At the rev-vdW-DF2 level, the reaction Ru(dmpd)2* → Ru(dmpd)* + dmpd* on Ru(0001) precovered with 7.5 NH per nm² (1.59 nm² cell, dmpd: 2,4-dimethylpentadienyl) (remark: this method missed its lab check on clean surfaces' barriers; the layer has a lower arrangement that the search missed; the saddle has no imaginary mode on a rigid slab; the clean surface's value is doubtful; the clean surface was searched harder than the layer; the saddle is mainly another motion than the bond's breaking; it binds differently on the clean surface) shows an energy of the transition state less that on the clean surface, both relative to the gas of 2.65 eV.